DFT results

Tutton's salt Cs₂Mg(SO₄)₂·6H₂O | DFT-r2SCAN | electrons per atom (filled shells, Cs 5p): 6.0 | band centre from the valence band top (filled shells, Cs 5p): -5.77 eV | electrons per atom (filled shells, H 1s): 0.4 | band centre from the valence band top (filled shells, H 1s): -6.89 eV | electrons per atom (filled shells, S 3p): 1.2 | band centre from the valence band top (filled shells, S 3p): -5.58 eV
RbBiCu₂Cl₆ (space group No. 148) | r2SCAN+rVV10 | volume: 29.9 Å³ per atom
CoAt₂ (space group No. 122) | r2SCAN+rVV10 | sizes of spin moments (with spin-orbit coupling, Co): 2.32 μB
HfSn₂F₈ (space group No. 12) | r2SCAN+rVV10 shifted to the HSE06 gap | onset of direct absorption at 1 per μm: 5.38 eV | theoretical onset above band gap: 0.33 eV | onset of direct absorption at 10 per μm: 5.39 eV | direct absorption at 589 nm: 0.00 per μm | efficiency of an ideal solar cell 0.5 μm thick by direct absorption: 0.0 %